{"formula": "sapphire (Al2O3)", "case": "Y replacing Al neighboring Mg replacing Al, charge +2, spin 3/2, about C1 symmetry, nucleus: O with 3 Al at 1.87 to 2.02 Å, 4.75 Å from the atom with the most spin", "xc": "HSE", "principal ¹⁷O hyperfine value (smallest in size) [MHz]": 20.7, "principal ¹⁷O hyperfine value (middle in size) [MHz]": 20.8, "principal ¹⁷O hyperfine value (largest in size) [MHz]": -86.4, "core-polarization part of the isotropic ¹⁷O hyperfine coupling [MHz]": 30.1}
{"formula": "monoclinic HfO2", "case": "Ta replacing Hf neighboring Si replacing Hf, charge 0, spin 1/2, about C1 symmetry, nucleus: O with 1 Si at 1.67 Å and 2 Hf at 2.13 to 2.18 Å, 1.67 Å from the atom with the most spin", "xc": "HSE", "principal ¹⁷O hyperfine value (smallest in size) [MHz]": -57.7, "principal ¹⁷O hyperfine value (middle in size) [MHz]": -59.1, "principal ¹⁷O hyperfine value (largest in size) [MHz]": -85.2, "core-polarization part of the isotropic ¹⁷O hyperfine coupling [MHz]": 5.66}
{"formula": "alpha-quartz SiO2", "sg": "No. 154", "case": "Cu interstitial neighboring Zr replacing Si, charge 0, spin 1/2, about C1 symmetry, nucleus: O with 2 Si at 1.63 to 1.64 Å and 1 Cu at 2.13 Å, 2.13 Å from the atom with the most spin", "xc": "HSE", "remark": "this charge is never the stable one", "principal ¹⁷O hyperfine value (smallest in size) [MHz]": -25.3, "principal ¹⁷O hyperfine value (middle in size) [MHz]": -25.4, "principal ¹⁷O hyperfine value (largest in size) [MHz]": -31.7, "core-polarization part of the isotropic ¹⁷O hyperfine coupling [MHz]": 1.03}
{"formula": "beta-Ga2O3", "case": "Re replacing Ga, charge +3, spin 1/2, on the Ga site with 6 O at a mean 2.00 Å, about Cs symmetry, nucleus: O with 3 Ga at 1.94 to 2.15 Å and 1 Re at 2.02 Å, 2.02 Å from the atom with the most spin, mean of 2 alike", "xc": "HSE", "principal ¹⁷O hyperfine value (smallest in size) [MHz]": 4.34, "principal ¹⁷O hyperfine value (middle in size) [MHz]": 5.18, "principal ¹⁷O hyperfine value (largest in size) [MHz]": -13.4, "core-polarization part of the isotropic ¹⁷O hyperfine coupling [MHz]": 3.33}
{"formula": "anatase TiO2", "case": "Mn replacing Ti, charge +1, spin 2, about Cs symmetry, nucleus: O with 1 Mn at 1.90 Å and 2 Ti at 1.94 to 1.99 Å, 1.9 Å from the atom with the most spin", "xc": "HSE", "remark": "a lower, rearranged state exists; a state with opposed spins is lower; the ground state is unsure", "principal ¹⁷O hyperfine value (smallest in size) [MHz]": 0.11, "principal ¹⁷O hyperfine value (middle in size) [MHz]": 4.99, "principal ¹⁷O hyperfine value (largest in size) [MHz]": -5.17, "core-polarization part of the isotropic ¹⁷O hyperfine coupling [MHz]": 0.37}
{"formula": "ordered Hf0.5Zr0.5O2", "sg": "No. 7", "case": "Sc replacing Hf neighboring Al replacing Hf, polar orthorhombic phase, Hf and Zr in alternate (001) planes, charge -1, spin 1/2, about C1 symmetry, nucleus: O with 1 Al at 1.99 Å, 1 Hf at 2.05 Å and 1 Zr at 2.19 Å, 2.33 Å from the atom with the most spin", "xc": "HSE", "remark": "this charge is never the stable one", "principal ¹⁷O hyperfine value (smallest in size) [MHz]": -11.9, "principal ¹⁷O hyperfine value (middle in size) [MHz]": -12.6, "principal ¹⁷O hyperfine value (largest in size) [MHz]": -105, "core-polarization part of the isotropic ¹⁷O hyperfine coupling [MHz]": 26.3}
{"formula": "monoclinic ZrO2", "sg": "No. 14", "case": "Ni replacing Zr, charge +2, spin 1, about C1 symmetry, nucleus: O with 1 Ni at 2.00 Å and 3 Zr at 2.19 to 2.66 Å, 2.93 Å from the atom with the most spin", "xc": "HSE", "remark": "a lower, rearranged state exists", "principal ¹⁷O hyperfine value (smallest in size) [MHz]": 0.07, "principal ¹⁷O hyperfine value (middle in size) [MHz]": -2.45, "principal ¹⁷O hyperfine value (largest in size) [MHz]": -19.5, "core-polarization part of the isotropic ¹⁷O hyperfine coupling [MHz]": 6.15}
{"formula": "C-type Y2O3", "case": "Zr replacing Y neighboring F replacing O, charge +1, spin 1/2, on the Y site with 6 O at a mean 2.28 Å, about C1 symmetry, nucleus: O with 4 Y at 2.24 to 2.32 Å, 3.9 Å from the atom with the most spin", "xc": "HSE", "principal ¹⁷O hyperfine value (smallest in size) [MHz]": -6.53, "principal ¹⁷O hyperfine value (middle in size) [MHz]": -6.56, "principal ¹⁷O hyperfine value (largest in size) [MHz]": -12.2, "core-polarization part of the isotropic ¹⁷O hyperfine coupling [MHz]": 1.28}
{"formula": "hafnon (HfSiO4)", "case": "Co replacing Hf, charge -3, spin 1, about C2v symmetry, nucleus: O with 1 Si at 1.60 Å, 1 Hf at 2.10 Å and 1 Co at 2.15 Å, 2.15 Å from the atom with the most spin, mean of 2 alike", "xc": "HSE", "principal ¹⁷O hyperfine value (smallest in size) [MHz]": -14.2, "principal ¹⁷O hyperfine value (middle in size) [MHz]": -14.4, "principal ¹⁷O hyperfine value (largest in size) [MHz]": -18.7, "core-polarization part of the isotropic ¹⁷O hyperfine coupling [MHz]": 0.20}